Formula; Case; Method; Result
gaseous GaBr3(C2H4)⁺; doublet, cation of: tribromo(ethylene)gallium; ωB97X-D3(BJ); "maximum Hirshfeld N_α − N_β on one Br atom 0.50; Hirshfeld spin population on the ethylene ligand 0.00"
gaseous AlBr3(CO)⁺; doublet, cation of: tribromo(carbonyl)aluminium; ωB97X-D3(BJ); "maximum Hirshfeld N_α − N_β on one Br atom 0.50; spin population (Hirshfeld) of coordinated CO 0.00"
gaseous BBr2(SH)⁺; doublet, cation of: dibromo(sulfanyl)borane; ωB97X-D3(BJ); "maximum Hirshfeld N_α − N_β on one Br atom 0.27; Hirshfeld spin population on the sulfanyl ligand 0.71"
gaseous SnBr3I⁺; doublet, cation of: tribromoiodotin; ωB97X-D3(BJ); "maximum Hirshfeld N_α − N_β on one Br atom 0.33; integrated spin density on the I atom (Hirshfeld partitioning) 0.67"